First-principles data

lithium fluoride (LiF) by HSE06@PBE -> theoretical widest band gap in the vicinity of the Fermi level 11.46 eV, theoretical energy gap between occupied and unoccupied states 11.46 eV [measured: band gap = 14.0 eV]
Ti2Sn2S7Te (Pm), neutral S-on-Sn antisite (site 2 of 2), 24-atom cell by PBE+D3(BJ) -> average nearest-neighbor outward relaxation at the defect site -0.099 Å, maximum change in position of a host atom 0.128 Å
(001)-oriented SiSn surface (No. 51), 6.1-Å-thick slab passivated with hydrogen by SevenNet-l3i5+D3(BJ) (machine-learned potential) -> E_surf with the bulk solid and H₂ molecules as reference states 1.454 J m⁻²
GaN, (10-10) film, about 14 Å thick, with In for the outermost Ga by PBE -> IP 4.76 eV